Calculated properties

[r2SCAN on HSE06 geometries] alpha-aluminum oxide [R3̄c, No. 167], calcium-on-aluminum substitution, charge 0, spin 1/2, about C1 symmetry, nucleus: Al with 6 O at 1.85 to 1.97 Å, 2.85 Å from the atom with the most spin: quadrupole coupling eQVzz/h of ²⁷Al = 1.13 MHz, net spin on the atom (in its Voronoi cell) = -0.004 electrons
[DD-r2SCAN] bixbyite indium(III) oxide, pair made of a nitrogen-on-oxygen substitution and an indium vacancy, In site, CN = 6 (O), d_avg = 2.19 Å, M = 1 μB (q = +1), 2 μB (q = 0), metastable at q = +1 (remark: one charge is never the lowest (negative U)): mass-weighted displacement ΔQ between the charge states (+1/0) = 4.37 amu^½ Å, largest displacement of an atom between the charge states (+1/0) = 0.58 Å